DFT results

Within MACE-MPA-0 (machine-learned potential), In3GaAl2N6 in Cm (remark: without LO-TO splitting) is found to have a maximum zone-center phonon frequency (no LO-TO splitting) of 695 cm-1.
Within SevenNet-0 (machine-learned potential), Nd2PdO4 in I4/mmm (remark: without LO-TO splitting) is found to have a maximum zone-center phonon frequency (no LO-TO splitting) of 452 cm-1.